Calculated properties

Task: estimate the LAK on r2SCAN geometries result for a Ga atom (neighbours O at 1.82, 1.84 and 1.87 Å; H at 1.59 Å; nearest metal In at 2.87 Å; 1.59 Å from the defect) at an O vacancy holding one H (charge -1; as H on metal; the missing O was bonded to 1 In, 2 Ga and 1 Zn; nearest metals Ga at 1.8 Å, Ga at 2.1 Å, In at 2.3 Å, Zn at 2.4 Å and In at 3.7 Å) in InGaZnO₄ with an amorphous structure (remark: such values missed their lab check; a learned potential made the glass; metals trap two of the electrons, and in HSE06 such forms are almost never as stable as charge +1).
Answer: quadrupole coupling C_Q of ⁷¹Ga 16.6 MHz and field-gradient asymmetry η 0.58